BaPtIrO6 [P312] was studied in r2SCAN and HSE06, where its static dielectric constant equals 13.

Within r2SCAN and r2SCAN+rVV10, silicon monotelluride (SiTe) [C2, no. 5] is found to have a static dielectric constant of 13.

TlCu(SeO4)(OH) [P21/m, no. 11] was studied in r2SCAN and HSE06, where its static dielectric constant equals 16.

MnAl2Se2S2 [C2, no. 5] was studied in r2SCAN and HSE06, where its static dielectric constant equals 7.

Ba2SnS4 [P21/c, no. 14] was studied in r2SCAN and r2SCAN+rVV10, where its static dielectric constant equals 12.

CuRuTeO6 [C2/c, no. 15] was studied in PBEsol+U, where its static dielectric constant equals 15.

Within r2SCAN+rVV10 and HSE06, RbAgUSe3 [Cmcm, no. 63] is found to have a static dielectric constant of 11.

CaLaPTe [R3m, no. 160] was studied in r2SCAN and r2SCAN+rVV10, where its static dielectric constant equals 17.

Within r2SCAN+U and HSE06, Ba6Y2Fe4O15 [P2/c] is found to have a static dielectric constant of 18.

In experiments on MoO3 (Pnma), the static permittivity is 17 (at 1 kHz). Within r²SCAN, beta-MoO3 [P21/c] is found to have a static dielectric constant of 49.

rhombohedral NaAsF6 [R-3] was studied in r²SCAN, where its static dielectric constant equals 4.

Within r2SCAN+U and HSE06, Rb3FeO3 [C2/m, no. 12] is found to have a static dielectric constant of 9.

HfP2S6 [R3, no. 146] was studied in r2SCAN and r2SCAN+rVV10, where its static dielectric constant equals 9.

Rb3TiF7 [P4/mbm, no. 127] was studied in r²SCAN, where its static dielectric constant equals 10.

Y2MnCrO6 [P21/c, no. 14] was studied in r2SCAN+U and HSE06, where its static dielectric constant equals 18.

Within r²SCAN, LaGaTiO5 [C2/c] is found to have a static dielectric constant of 73.

LaMnTeO6 [C2/c] was studied in r2SCAN+U and HSE06, where its static dielectric constant equals 16.

Within r2SCAN and r2SCAN+rVV10, AgMgGaSe3 [Cm, no. 8] is found to have a static dielectric constant of 9.

Within r2SCAN and r2SCAN+rVV10, WO(P2O7) [C2/m, no. 12] is found to have a static dielectric constant of 10.

GaSe2 [P-1, no. 2] was studied in r2SCAN and r2SCAN+rVV10, where its static dielectric constant equals 10.

Eu2H3Br [P-3m1, no. 164] was studied in r2SCAN and HSE06, where its static dielectric constant equals 13.

Ba2CuO2F [R-3m, no. 166] was studied in r²SCAN, where its static dielectric constant equals 11.

Zr2TiPt4Sb4 [I-42m] was studied in r²SCAN, where its static dielectric constant equals 20.

K2S2O7 [C2/c] was studied in r²SCAN, where its static dielectric constant equals 6.